Formula & System & Method & Remark & Energy of the crystal that it was cut from relative to the bulk wurtzite (P63mc) phase [meV per cation] \\
\hline
a free-standing (100) film of 2 cation layers cut from body-centred tetragonal (P42/mnm) AlN & indexed on a 5.3 × 5.3 × 3.1 Å cell, bare & one-shot HSE06 on r2SCAN+rVV10 orbitals and geometries & not checked against measurements & 66.6 \\